MgO (Fm-3m), B on Mg's site next to B on Mg's site, charge +1, spin 1/2, about C2 symmetry
functional: r²SCAN on HSE06 geometries
remark: this charge is never the stable one
N↑ − N↓ summed over all B atoms: 0.59 electrons
N↑ − N↓ summed over all Mg atoms: 0.03 electrons
N↑ − N↓ summed over all O atoms: 0.38 electrons

h-BN, silicon-for-boron substitution (SiB), approximately trigonal (C_3v) centre, charge q = 0, spin state S = 1/2, lattice constants from experiment
functional: DD-PBE0 on HSE06 geometries
N↑ − N↓ summed over all B atoms: 0.10 electrons
N↑ − N↓ summed over all N atoms: 0.32 electrons
N↑ − N↓ summed over all Si atoms: 0.58 electrons